Computed values

F_O in amorphous In-Ga-Zn-O (In:Ga:Zn = 1:3:2), where the host O had bonds of 1.84 Å to Ga, 1.88 Å to Zn and 2.22 Å to In
functional: HISS
remark: a learned potential made the glass; not checked against measurements; one site in one model
ΔE for filling V_O with ½F2 (q = 0 → +1, EF = E_CBM, negative if favorable): -4.10 eV
ΔE for filling V_O with ½F2 (q = +2 → +1, EF = E_CBM, negative if favorable): -5.55 eV

N on O's site in amorphous InGaZnO4 of low density (5.53 g/cm³), at an O site originally bonded to Zn at 1.82 Å, Ga at 1.90 Å, In at 2.21 Å, In at 2.49 Å
functional: DD-PBE0
remark: a learned potential made the glass; not checked against measurements, and a related check on crystals missed; one site in one model
ΔE for filling V_O with ½N2 (q = 0 → -1, EF = E_CBM, negative if favorable): -0.83 eV
ΔE for filling V_O with ½N2 (q = +2 → -1, EF = E_CBM, negative if favorable): -2.12 eV

F on O's site in amorphous In-Ga oxide (In:Ga = 1:5), mean over sites
functional: r²SCAN
remark: a learned potential made the glass; not checked against measurements
ΔE for filling V_O with ½F2 (q = 0 → +1, EF = E_CBM, negative if favorable): -4.49 eV
ΔE for filling V_O with ½F2 (q = +2 → +1, EF = E_CBM, negative if favorable): -4.94 eV

Cl_O in amorphous In-Ga-Zn-O (In:Ga:Zn = 4:2:3), O site, originally CN = 3 with r(O–In) = 2.05, 2.10, 2.11 Å
functional: HSE06 (relaxed in HSE06)
remark: a learned potential made the glass; not checked against measurements; one site in one model
ΔE for filling V_O with ½Cl2 (q = 0 → +1, EF = E_CBM, negative if favorable): -1.30 eV
ΔE for filling V_O with ½Cl2 (q = +2 → +1, EF = E_CBM, negative if favorable): -1.81 eV

N dopant at the O site of amorphous In-Ga-O with cation ratio In:Ga = 1:1, O site, originally CN = 3 with r(O–In) = 2.05, 2.06, 2.09 Å
functional: HSE
remark: a learned potential made the glass; not checked against measurements, and a related check on crystals missed; one site in one model
ΔE for filling V_O with ½N2 (q = 0 → -1, EF = E_CBM, negative if favorable): 1.19 eV
ΔE for filling V_O with ½N2 (q = +2 → -1, EF = E_CBM, negative if favorable): -0.03 eV

N_O in amorphous In-Ga-Zn-O (In:Ga:Zn = 10:1:1), O site, originally CN = 3 with r(O–In) = 2.09, 2.15, 2.18 Å
functional: DD-PBE0
remark: a learned potential made the glass; not checked against measurements, and a related check on crystals missed; one site in one model
ΔE for filling V_O with ½N2 (q = 0 → -1, EF = E_CBM, negative if favorable): 0.62 eV
ΔE for filling V_O with ½N2 (q = +2 → -1, EF = E_CBM, negative if favorable): 0.42 eV

F_O in amorphous In-Ga-Zn-O (In:Ga:Zn = 1:4:1), O site, originally CN = 3 with r(O–Ga) = 1.83, 1.87, 1.97 Å
functional: HISS
remark: a learned potential made the glass; not checked against measurements; one site in one model
ΔE for filling V_O with ½F2 (q = 0 → +1, EF = E_CBM, negative if favorable): -4.41 eV
ΔE for filling V_O with ½F2 (q = +2 → +1, EF = E_CBM, negative if favorable): -5.73 eV

F_O in amorphous In-Ga-Zn-O (In:Ga:Zn = 1:3:6), in place of an O atom that had two Ga neighbors at 1.82 and 1.83 Å and one Zn neighbor at 1.98 Å
functional: HSE
remark: a learned potential made the glass; not checked against measurements; one site in one model
ΔE for filling V_O with ½F2 (q = 0 → +1, EF = E_CBM, negative if favorable): -3.56 eV
ΔE for filling V_O with ½F2 (q = +2 → +1, EF = E_CBM, negative if favorable): -4.96 eV

N_O in amorphous In-Ga-Zn-O (In:Ga:Zn = 2:1:1), local environment of the original O: Ga–O 1.86 and 1.88 Å, Zn–O 2.10 Å, In–O 2.14 Å
functional: HSE06 (relaxed in HSE06)
remark: a learned potential made the glass; not checked against measurements, and a related check on crystals missed; one site in one model
ΔE for filling V_O with ½N2 (q = 0 → -1, EF = E_CBM, negative if favorable): -0.52 eV
ΔE for filling V_O with ½N2 (q = +2 → -1, EF = E_CBM, negative if favorable): -0.77 eV

F dopant at the O site of amorphous In-Ga-O with cation ratio In:Ga = 3:1, averaged over 4 sites where the replaced O was coordinated by 3 In and 1 Ga
functional: HSE
remark: a learned potential made the glass; not checked against measurements; the sites that gave a value needn't be typical
ΔE for filling V_O with ½F2 (q = 0 → +1, EF = E_CBM, negative if favorable): -4.42 eV

F on O's site in amorphous In-Ga-Zn oxide (In:Ga:Zn = 1:1:2), at an O site originally bonded to Ga at 1.92 Å, Zn at 1.94 Å, Zn at 2.03 Å, In at 2.20 Å
functional: HISS
remark: a learned potential made the glass; not checked against measurements; one site in one model
ΔE for filling V_O with ½F2 (q = 0 → +1, EF = E_CBM, negative if favorable): -4.64 eV
ΔE for filling V_O with ½F2 (q = +2 → +1, EF = E_CBM, negative if favorable): -5.14 eV

F dopant at the O site of amorphous Ga-Zn-O with cation ratio Ga:Zn = 5:1, O site, originally CN = 3 with r(O–Ga) = 1.83, 1.86, 1.93 Å
functional: HSE06 (relaxed in HSE06)
remark: a learned potential made the glass; not checked against measurements; one site in one model
ΔE for filling V_O with ½F2 (q = 0 → +1, EF = E_CBM, negative if favorable): -3.36 eV
ΔE for filling V_O with ½F2 (q = +2 → +1, EF = E_CBM, negative if favorable): -5.62 eV

N on O's site in amorphous In-Ga-Zn oxide (In:Ga:Zn = 3:2:1), at an O site originally bonded to Ga at 1.88 Å, Zn at 2.15 Å, In at 2.17 Å, Ga at 2.25 Å
functional: HSE06 (relaxed in HSE06)
remark: a learned potential made the glass; not checked against measurements, and a related check on crystals missed; one site in one model
ΔE for filling V_O with ½N2 (q = 0 → -1, EF = E_CBM, negative if favorable): 0.31 eV
ΔE for filling V_O with ½N2 (q = +2 → -1, EF = E_CBM, negative if favorable): -0.19 eV

F dopant at the O site of amorphous Ga-Zn-O with cation ratio Ga:Zn = 1:1, O site originally coordinated by two Ga at 1.92 and 1.96 Å and two Zn at 2.00 and 2.21 Å
functional: r²SCAN
remark: a learned potential made the glass; not checked against measurements; one site in one model
ΔE for filling V_O with ½F2 (q = 0 → +1, EF = E_CBM, negative if favorable): -4.96 eV
ΔE for filling V_O with ½F2 (q = +2 → +1, EF = E_CBM, negative if favorable): -5.29 eV

F dopant at the O site of amorphous In-Zn-O with cation ratio In:Zn = 1:5, average over sites
functional: HSE06 (relaxed in HSE06)
remark: a learned potential made the glass; not checked against measurements; the sites that gave a value needn't be typical
ΔE for filling V_O with ½F2 (q = 0 → +1, EF = E_CBM, negative if favorable): -4.61 eV
ΔE for filling V_O with ½F2 (q = +2 → +1, EF = E_CBM, negative if favorable): -4.25 eV

F_O in amorphous In-Ga-Zn-O (In:Ga:Zn = 5:1:6), O site, originally CN = 3 with r(O–In) = 2.14, 2.20, 2.21 Å
functional: r²SCAN
remark: a learned potential made the glass; not checked against measurements; one site in one model
ΔE for filling V_O with ½F2 (q = 0 → +1, EF = E_CBM, negative if favorable): -4.83 eV
ΔE for filling V_O with ½F2 (q = +2 → +1, EF = E_CBM, negative if favorable): -4.07 eV

F dopant at the O site of amorphous In-Ga-O with cation ratio In:Ga = 2:1, oxygen site, original nearest neighbors: Ga 1.84 Å, In 2.11 Å, In 2.20 Å
functional: r²SCAN
remark: a learned potential made the glass; not checked against measurements; one site in one model
ΔE for filling V_O with ½F2 (q = 0 → +1, EF = E_CBM, negative if favorable): -5.15 eV
ΔE for filling V_O with ½F2 (q = +2 → +1, EF = E_CBM, negative if favorable): -3.43 eV

Cl_O in amorphous In-Ga-Zn-O (In:Ga:Zn = 4:1:1), O position, pre-defect bond distances (Å): 2.00 (Ga), 2.07 (Zn), 2.27 (In), 2.30 (In)
functional: HSE06 (relaxed in HSE06)
remark: a learned potential made the glass; not checked against measurements; one site in one model; includes a lasting rearrangement of the glass
ΔE for filling V_O with ½Cl2 (q = +2 → +1, EF = E_CBM, negative if favorable): -0.94 eV

F dopant at the O site of amorphous In-Ga-O with cation ratio In:Ga = 1:2, O site, originally CN = 3 with r(O–Ga) = 1.87, 1.88, 2.04 Å
functional: HSE06 (relaxed in HSE06)
remark: a learned potential made the glass; not checked against measurements; one site in one model
ΔE for filling V_O with ½F2 (q = 0 → +1, EF = E_CBM, negative if favorable): -4.44 eV
ΔE for filling V_O with ½F2 (q = +2 → +1, EF = E_CBM, negative if favorable): -4.20 eV

F_O defect in amorphous Ga2O3, O site, originally CN = 3 with r(O–Ga) = 1.83, 1.93, 1.95 Å
functional: HISS
remark: a learned potential made the glass; not checked against measurements; one site in one model
ΔE for filling V_O with ½F2 (q = 0 → +1, EF = E_CBM, negative if favorable): -3.77 eV
ΔE for filling V_O with ½F2 (q = +2 → +1, EF = E_CBM, negative if favorable): -5.88 eV

N dopant at the O site of amorphous In-Zn-O with cation ratio In:Zn = 5:1, at an O site originally bonded to Zn at 2.04 Å, In at 2.27 Å, In at 2.32 Å, In at 2.43 Å, In at 2.53 Å
functional: HSE
remark: a learned potential made the glass; not checked against measurements, and a related check on crystals missed; one site in one model
ΔE for filling V_O with ½N2 (q = +2 → -1, EF = E_CBM, negative if favorable): 1.76 eV

N on O's site in amorphous Ga-Zn oxide (Ga:Zn = 1:2), at an O site originally bonded to Zn at 1.90 Å, Zn at 1.92 Å, Zn at 1.95 Å, Zn at 2.04 Å
functional: r²SCAN
remark: a learned potential made the glass; not checked against measurements, and a related check on crystals missed; one site in one model
ΔE for filling V_O with ½N2 (q = 0 → -1, EF = E_CBM, negative if favorable): 0.55 eV
ΔE for filling V_O with ½N2 (q = +2 → -1, EF = E_CBM, negative if favorable): 0.32 eV

F_O in amorphous In-Ga-Zn-O (In:Ga:Zn = 3:1:2), average over sites
functional: r²SCAN
remark: a learned potential made the glass; not checked against measurements; the sites that gave a value needn't be typical
ΔE for filling V_O with ½F2 (q = 0 → +1, EF = E_CBM, negative if favorable): -4.79 eV
ΔE for filling V_O with ½F2 (q = +2 → +1, EF = E_CBM, negative if favorable): -4.35 eV

N_O in amorphous In-Ga-Zn-O (In:Ga:Zn = 2:3:1), average over sites
functional: DD-PBE0
remark: a learned potential made the glass; not checked against measurements, and a related check on crystals missed; the sites that gave a value needn't be typical
ΔE for filling V_O with ½N2 (q = 0 → -1, EF = E_CBM, negative if favorable): -0.37 eV
ΔE for filling V_O with ½N2 (q = +2 → -1, EF = E_CBM, negative if favorable): -1.57 eV

N dopant at the O site of amorphous In-Zn-O with cation ratio In:Zn = 1:2, O site, d(O–Zn) = 1.92, 1.99, 2.08 Å and d(O–In) = 2.10 Å in the defect-free cell
functional: HISS
remark: a learned potential made the glass; not checked against measurements, and a related check on crystals missed; one site in one model
ΔE for filling V_O with ½N2 (q = 0 → -1, EF = E_CBM, negative if favorable): 0.57 eV
ΔE for filling V_O with ½N2 (q = +2 → -1, EF = E_CBM, negative if favorable): 0.12 eV

N dopant at the O site of amorphous In-Zn-O with cation ratio In:Zn = 2:1, O site, originally CN = 4 with r(O–In) = 2.10, 2.18, 2.26, 2.26 Å
functional: HSE
remark: a learned potential made the glass; not checked against measurements, and a related check on crystals missed; one site in one model
ΔE for filling V_O with ½N2 (q = 0 → -1, EF = E_CBM, negative if favorable): 1.24 eV
ΔE for filling V_O with ½N2 (q = +2 → -1, EF = E_CBM, negative if favorable): 2.01 eV